Computed values

According to r2SCAN, an O atom (bonded to 3 In; to 4 In without the defect; 3.52 Å from the defect) at an O vacancy (charge +2; the missing O was bonded to 3 In and 1 Zn; nearest metals In at 2.4 Å, In at 2.6 Å, Zn at 2.8 Å, In at 3.2 Å and Zn at 3.3 Å) in underdense amorphous InGaZnO4 of density 5.24 g/cm³ (remark: not checked against measurements; a learned potential made the glass; includes a lasting rearrangement of the glass; without the cell's charged background, about 0.2 eV higher per unit of positive charge; with the core hole its sign may differ) has a ΔEB(O 1s, initial state) with respect to the pristine-film O average of -0.36 eV and an initial-state O 1s core-level binding energy shift relative to the same atom in the defect-free structure of -0.29 eV.
At the r2SCAN level, an O atom (neighbours Ga at 1.84 Å (which has 4 O), Zn at 1.92 Å (4 O), Zn at 1.98 Å (4 O); 2.78 Å from the defect) at interstitial H (charge -1; as H on metal; nearest metals Zn at 1.6 Å, Ga at 2.6 Å, Ga at 2.7 Å, Ga at 3.1 Å and Ga at 3.1 Å) in non-crystalline In–Ga–Zn oxide with [In]:[Ga]:[Zn] = 2:3:1 (remark: not checked against measurements; a learned potential made the glass; usually not the lowest form at this charge; without the cell's charged background, about 0.2 eV higher per unit of positive charge; with the core hole its sign may differ) shows a ΔEB(O 1s, initial state) with respect to the pristine-film O average of -0.02 eV and an initial-state O 1s core-level binding energy shift relative to the same atom in the defect-free structure of -0.64 eV.
At the r2SCAN level, an O atom (bonded to 3 In and 1 Zn; 3.98 Å from the defect) at interstitial H (charge +1; as a hydroxyl; nearest metals Zn at 2.5 Å, Zn at 2.6 Å, In at 2.8 Å, Zn at 2.8 Å and Zn at 2.9 Å) in non-crystalline In–Ga–Zn oxide with [In]:[Ga]:[Zn] = 1:1:2 (remark: not checked against measurements; a learned potential made the glass; without the cell's charged background, about 0.2 eV higher per unit of positive charge; with the core hole its sign may differ) shows a ΔEB(O 1s, initial state) with respect to the pristine-film O average of 0.01 eV and an initial-state O 1s core-level binding energy shift relative to the same atom in the defect-free structure of 0.24 eV.
According to r2SCAN, an O atom (bonded to 1 In and 2 Ga; 3.60 Å from the defect) at interstitial H (charge -1; as H on metal; nearest metals Zn at 1.6 Å, Zn at 2.0 Å, Ga at 2.5 Å, In at 3.2 Å and In at 3.2 Å) in non-crystalline In–Ga–Zn oxide with [In]:[Ga]:[Zn] = 4:2:3 (remark: not checked against measurements; a learned potential made the glass; usually not the lowest form at this charge; without the cell's charged background, about 0.2 eV higher per unit of positive charge; with the core hole its sign may differ) has a ΔEB(O 1s, initial state) with respect to the pristine-film O average of 0.11 eV and an initial-state O 1s core-level binding energy shift relative to the same atom in the defect-free structure of 0.00 eV.
At the r2SCAN level, an O atom (neighbours Ga at 1.86 Å (which has 4 O), Ga at 1.88 Å (4 O), Ga at 1.89 Å (4 O)) in non-crystalline In–Ga–Zn oxide with [In]:[Ga]:[Zn] = 1:3:2 (defect-free, melt-quenched sample 4) (remark: not checked against measurements; a learned potential made the glass) shows a ΔEB(O 1s, initial state) with respect to the pristine-film O average of 0.76 eV.
According to r2SCAN, an O atom (bonded to 1 Ga and 3 Zn; 3.78 Å from the defect) at interstitial H (charge -1; as H on metal; nearest metals Ga at 1.6 Å, Zn at 2.1 Å, In at 2.7 Å, Zn at 3.2 Å and Ga at 3.3 Å) in amorphous In-Ga-Zn oxide (In:Ga:Zn = 1:3:6) (remark: not checked against measurements; a learned potential made the glass; usually not the lowest form at this charge; includes a lasting rearrangement of the glass; without the cell's charged background, about 0.2 eV higher per unit of positive charge; with the core hole its sign may differ) has a ΔEB(O 1s, initial state) with respect to the pristine-film O average of 0.05 eV and an initial-state O 1s core-level binding energy shift relative to the same atom in the defect-free structure of -0.01 eV.
At the r2SCAN level, an O atom (bonded to 3 Ga; 3.17 Å from the defect) at interstitial H (charge +1; as a hydroxyl; nearest metals In at 2.4 Å, Ga at 2.5 Å, In at 2.6 Å, Ga at 3.0 Å and Ga at 3.4 Å) in In-Ga-O in the amorphous phase (In:Ga at. ratio 1:5) (remark: not checked against measurements; a learned potential made the glass; without the cell's charged background, about 0.2 eV higher per unit of positive charge; with the core hole its sign may differ) shows a ΔEB(O 1s, initial state) with respect to the pristine-film O average of 0.06 eV and an initial-state O 1s core-level binding energy shift relative to the same atom in the defect-free structure of 0.00 eV.
According to r2SCAN, an O atom (bonded to 2 In and 2 Ga; 3.70 Å from the defect) at interstitial H (charge -1; as H on metal; nearest metals Ga at 1.8 Å, In at 2.0 Å, In at 2.7 Å, In at 3.1 Å and In at 3.4 Å) in In-Ga-O in the amorphous phase (In:Ga at. ratio 1:1) (remark: not checked against measurements; a learned potential made the glass; usually not the lowest form at this charge; includes a lasting rearrangement of the glass; without the cell's charged background, about 0.2 eV higher per unit of positive charge; with the core hole its sign may differ) has a ΔEB(O 1s, initial state) with respect to the pristine-film O average of 0.03 eV and an initial-state O 1s core-level binding energy shift relative to the same atom in the defect-free structure of -0.07 eV.
At the r2SCAN level, an O atom (bonded to 3 Ga; 3.91 Å from the defect) at an O vacancy (charge +2; the missing O was bonded to 4 Ga; nearest metals Ga at 2.1 Å, Ga at 2.2 Å, Ga at 2.3 Å, Ga at 2.4 Å and Ga at 3.3 Å) in non-crystalline Ga2O3 (remark: not checked against measurements; a learned potential made the glass; without the cell's charged background, about 0.2 eV higher per unit of positive charge; with the core hole its sign may differ) shows a ΔEB(O 1s, initial state) with respect to the pristine-film O average of 1.00 eV and an initial-state O 1s core-level binding energy shift relative to the same atom in the defect-free structure of 0.48 eV.
At the r2SCAN level, an O atom (bonded to 3 Ga; 3.67 Å from the defect) at interstitial H (charge +1; as a hydroxyl; nearest metals Ga at 2.4 Å, Ga at 2.6 Å, Ga at 2.6 Å, Ga at 2.8 Å and Ga at 3.4 Å) in Ga-Zn-O in the amorphous phase (Ga:Zn at. ratio 5:1) (remark: not checked against measurements; a learned potential made the glass; includes a lasting rearrangement of the glass; without the cell's charged background, about 0.2 eV higher per unit of positive charge; with the core hole its sign may differ) shows a ΔEB(O 1s, initial state) with respect to the pristine-film O average of 0.79 eV and an initial-state O 1s core-level binding energy shift relative to the same atom in the defect-free structure of -0.03 eV.
At the r2SCAN level, an O atom (bonded to 1 In and 3 Zn; 2.40 Å from the defect) at interstitial H (charge -1; as H on metal; nearest metals Zn at 1.6 Å, Zn at 1.9 Å, Zn at 2.1 Å, Zn at 2.3 Å and Zn at 3.0 Å) in non-crystalline In–Ga–Zn oxide with [In]:[Ga]:[Zn] = 2:1:3 (remark: not checked against measurements; a learned potential made the glass; usually not the lowest form at this charge; without the cell's charged background, about 0.2 eV higher per unit of positive charge; with the core hole its sign may differ) shows a ΔEB(O 1s, initial state) with respect to the pristine-film O average of 0.31 eV and an initial-state O 1s core-level binding energy shift relative to the same atom in the defect-free structure of -0.26 eV.
According to r2SCAN, an O atom (bonded to 4 In; 3.25 Å from the defect) at an O vacancy holding one H (charge +1; as H on metal; the missing O was bonded to 2 In, 1 Ga and 1 Zn; nearest metals In at 2.1 Å, Zn at 2.2 Å, In at 2.2 Å, Ga at 2.4 Å and In at 3.6 Å) in non-crystalline In–Ga–Zn oxide with [In]:[Ga]:[Zn] = 10:1:1 (remark: not checked against measurements; a learned potential made the glass; without the cell's charged background, about 0.2 eV higher per unit of positive charge; with the core hole its sign may differ) has a ΔEB(O 1s, initial state) with respect to the pristine-film O average of 0.48 eV and an initial-state O 1s core-level binding energy shift relative to the same atom in the defect-free structure of 0.04 eV.